Computed values

* cubic ZrTiMoPd in F4̄3m: rev-vdW-DF2 density of states within about 0.2 eV of the Fermi energy 0.506 states/eV per atom, average Fermi velocity 3.696 10⁵ m/s
* hexagonal Ca₂SrI₆ in P6̄2m: vdW-DF2 computed band gap Eg 2.9 eV